Simulation summary

When L12 Pd3V is calculated with WC, the density of electronic states g(E) within roughly 0.4 eV on either side of the Fermi level is 1.046 states/eV per atom, the degree of spin polarisation around EF is 75.09 % and the largest atomic spin magnetic moment is 1.333 Bohr magnetons.
We ran DFT (PBEsol) on N3Ta2Zr (space group Ima2) (lattice parameters set to Ta2NbN3 values) and found that its density of electronic states g(E) within roughly 0.4 eV on either side of the Fermi level is 0.249 states/eV per atom.
When ScZr (space group Pbcm) (periodic 2/2 multilayer) is calculated with DFT (PBEsol), the density of electronic states g(E) within roughly 0.4 eV on either side of the Fermi level is 1.274 states/eV per atom.
When HfNiRu2Zr2 (space group I4mm) is calculated with DFT (PBEsol), the density of electronic states g(E) within roughly 0.4 eV on either side of the Fermi level is 0.687 states/eV per atom, the isotropic shear modulus μ (Hill approximation) is 63.14 GPa, the Hill-averaged Young's modulus is 170.1 GPa, the highest phonon frequency at q = 0 for the cell used in the calculation is 226.9 cm^-1, the Poisson's ratio (Voigt–Reuss–Hill average) is 0.347 and the longitudinal sound speed in the polycrystalline material is 5.085 km s⁻¹.
We ran vdW-DF-C09 on IrO4W (space group I41md) and found that its density of electronic states g(E) within roughly 0.4 eV on either side of the Fermi level is 0.449 states/eV per atom and its largest atomic spin magnetic moment is 0.000 Bohr magnetons.
We ran DFT-LDA on MoS2Se6Ti2W (space group Pmm2) (ε_biax = -1% in the (010) plane) and found that its density of electronic states g(E) within roughly 0.4 eV on either side of the Fermi level is 0.584 states/eV per atom.
We ran DFT (r2SCAN) on Cu3Ti (space group Pm-3m) and found that its density of electronic states g(E) within roughly 0.4 eV on either side of the Fermi level is 1.078 states/eV per atom, its degree of spin polarisation around EF is 32.39 %, its highest phonon frequency at q = 0 for the cell used in the calculation is 248.2 cm^-1 and its largest atomic spin magnetic moment is 0.967 Bohr magnetons.
We ran DFT (PBEsol) on lautite (AsCuS) (space group Pnma) and found that its density of electronic states g(E) within roughly 0.4 eV on either side of the Fermi level is 0.105 states/eV per atom, its isotropic shear modulus μ (Hill approximation) is 31.33 GPa, its Hill-averaged Young's modulus is 83.04 GPa, its Poisson's ratio (Voigt–Reuss–Hill average) is 0.325, its longitudinal sound speed in the polycrystalline material is 4.926 km s⁻¹ and its speed of sound (shear waves, polycrystal) is 2.507 km s⁻¹.
When B4Ca2Co4NO (space group Cmmm) is calculated with hybrid DFT (HSE06), the density of electronic states g(E) within roughly 0.4 eV on either side of the Fermi level is 0.253 states/eV per atom, the isotropic shear modulus μ (Hill approximation) is 88.59 GPa, the Hill-averaged Young's modulus is 231.7 GPa, the highest phonon frequency at q = 0 for the cell used in the calculation is 1148 cm^-1, the Poisson's ratio (Voigt–Reuss–Hill average) is 0.307 and the longitudinal sound speed in the polycrystalline material is 7.737 km s⁻¹.
When La2SbSe (space group C2/m) is calculated with hybrid DFT (HSE06), the density of electronic states g(E) within roughly 0.4 eV on either side of the Fermi level is 0.351 states/eV per atom.
We ran optB88-vdW on Se3Sn2Te5W2 (space group Pm) and found that its density of electronic states g(E) within roughly 0.4 eV on either side of the Fermi level is 0.379 states/eV per atom.
When Hf3NiIr2Cu3Al3 (space group Imm2) is calculated with DFT-LDA, the density of electronic states g(E) within roughly 0.4 eV on either side of the Fermi level is 0.509 states/eV per atom.
When CrHfAs2 (space group P-3m1) is calculated with r2SCAN+rVV10, the density of electronic states g(E) within roughly 0.4 eV on either side of the Fermi level is 0.406 states/eV per atom and the largest atomic spin magnetic moment is 3.121 Bohr magnetons.
We ran vdW-DF on Hf3Nb5Ru4 (space group I4/mmm) (+1% uniaxial strain along [001]) and found that its density of electronic states g(E) within roughly 0.4 eV on either side of the Fermi level is 0.822 states/eV per atom.
We ran DFT (r2SCAN) on Cu2InAuSn2 (space group P-4m2) and found that its density of electronic states g(E) within roughly 0.4 eV on either side of the Fermi level is 0.310 states/eV per atom, its highest phonon frequency at q = 0 for the cell used in the calculation is 188.6 cm^-1 and its excess enthalpy over a mechanical mixture of P42/mmc CuInSn and P42/mmc CuAuSn is -7.152 meV per atom.
We ran DFT-LDA on NiSiZr (space group Pnma) and found that its density of electronic states g(E) within roughly 0.4 eV on either side of the Fermi level is 0.493 states/eV per atom.
When Al4CaPb2Pt2Sr (space group Amm2) is calculated with hybrid DFT (HSE06), the density of electronic states g(E) within roughly 0.4 eV on either side of the Fermi level is 0.289 states/eV per atom, the highest phonon frequency at q = 0 for the cell used in the calculation is 344.0 cm^-1 and the excess enthalpy over a mechanical mixture of I4mm SrAl2PtPb and I4mm CaAl2PtPb is 4.666 meV per atom.
When BaRhSi3 (space group Fmm2) is calculated with DFT (PBEsol), the density of electronic states g(E) within roughly 0.4 eV on either side of the Fermi level is 0.413 states/eV per atom and the highest phonon frequency at q = 0 for the cell used in the calculation is 344.4 cm^-1.
We ran optPBE-vdW on CuRh2Si (space group Immm) and found that its density of electronic states g(E) within roughly 0.4 eV on either side of the Fermi level is 0.475 states/eV per atom.
We ran DFT (r2SCAN) on Co2Fe2MnSc (space group Imm2) and found that its density of electronic states g(E) within roughly 0.4 eV on either side of the Fermi level is 0.440 states/eV per atom, its degree of spin polarisation around EF is -43.54 %, its highest phonon frequency at q = 0 for the cell used in the calculation is 367.2 cm^-1, its largest atomic spin magnetic moment is 3.806 Bohr magnetons and its excess enthalpy over a mechanical mixture of F-43m ScMnFe4 and F-43m ScMnCo4 is -89.75 meV per atom.
When LaIn2 (space group Imma) is calculated with DFT (PBEsol) (remark: doubtful: the average over energy may be far from the value at the Fermi level itself, and can even change the other way), the density of electronic states g(E) within roughly 0.4 eV on either side of the Fermi level is 0.669 states/eV per atom.
When IrPb (space group Cmcm) is calculated with DFT (PBEsol), the density of electronic states g(E) within roughly 0.4 eV on either side of the Fermi level is 0.617 states/eV per atom and the highest phonon frequency at q = 0 for the cell used in the calculation is 170.3 cm^-1.
When CuAu2Ag6Sn3 (space group C2/m) is calculated with AM05, the density of electronic states g(E) within roughly 0.4 eV on either side of the Fermi level is 0.307 states/eV per atom.
We ran DFT (r2SCAN) on Co2Ge2Yb (space group I4/mmm) (remark: doubtful) and found that its density of electronic states g(E) within roughly 0.4 eV on either side of the Fermi level is 2.315 states/eV per atom.